With DFT-PBEsol, we obtain for the Ta$_{2}$Co$_{6}$B(111) surface (Fm-3m) (12.7 Å thick) a γ$_{surf}$ of 2.91 J m⁻².

With hybrid DFT (HSE06), we obtain for the (001) surface of FeAl (Imma) (4.1 Å film) (remark: doubtful: it includes the strain energy of another functional's geometry) a γ$_{surf}$ of 1.30 J m⁻².

With SevenNet-0 (machine-learned potential), we obtain for the TaCo$_{3}$(100) surface (I4/mmm) (5.4 Å thick) a γ$_{surf}$ of 2.41 J m⁻².

With PBEsol+SOC, we obtain for the ScCoH$_{3}$(100) surface (Cmcm) (3.4 Å thick) a γ$_{surf}$ of 1.56 J m⁻².